DFT results

Compound & Symmetry & System & experiment & Functional & Remark & Result \\
\hline
calcium magnesium silicide (CaMgSi) & F-43m & - & - & DFT-PBE & - & Debye temperature from elastic constants 430.1 K \\
RuCoSi2 & P21 & - & - & DFT-PBE & - & computed electronic band gap 0.00 eV \\
In$_4$S$_4$TeSe & P1 & - & - & HSE03 & doubtful: the step to a band edge, which was taken from another method's bands, may not hold here & computed electronic band gap 0.00 eV \\
cubic Laves phase TaCo$_2$ & - & - & a = 6.759 Å (MgCu2 type (C15), X-ray diffraction) & DFT-PBE & - & lattice constant a 6.725 Å \\
InAl$_3$N$_4$ & P3m1 & - & - & PBE+D3 & - & computed widest gap in the density of states around E$_F$ 1.569 eV; computed HOMO-LUMO energy gap ΔE$_{HL}$ 1.569 eV \\
Sn$_3$Ge$_3$C$_2$ & R3m & - & - & DFT-PBEsol & doubtful: the cell and its end members may not have kept one structure & mixing energy relative to Sn$_3$C$_5$ and Sn$_3$Ge$_5$ in the P-43m structure 147.1 meV atom⁻¹ \\
cuprite-structure disilver oxide(111) slab & - & 10.7 Å film & - & HSE06+D3(BJ)-ATM & - & electron affinity (EA) 3.91 eV \\
LiIrAl2 & Fm-3m & neutral Ir vacancy, 32-atom cell & - & DFT-PBE & - & DOS near E$_F$ (about ±0.4 eV) 0.352 states/eV per atom \\